a Ruddlesden-Popper Sr4Ti3O10 supercell (2 f.u.) containing 2 La on the Sr sublattice and 2 Sc on the Ti sublattice (lowest-energy configuration found, zero stress, SG P1, ideal RP axes a ≤ b, single-domain, 0 K, strain held fixed) was studied in LDA (remark: the same calculation in r2SCAN+rVV10 missed its lab check; the Ruddlesden-Popper cell can't hold tilts that may lower it), where its εr along a between E = −1 and +1 MV/cm equals 71.4, its a-axis polarisation induced by a field of 1 MV/cm in the less polarisable sense equals 5.57 μC/cm2, its energy storage density at 1 MV/cm along the a axis, in the stiffer sense equals 2.60 J/cm³, its dielectric polarisation induced along a by a 1 MV cm⁻¹ field in the higher-permittivity sense equals 6.90 μC/cm2 and its energy stored per unit volume at 1 MV/cm along a, in the more easily polarised sense equals 3.30 J/cm³.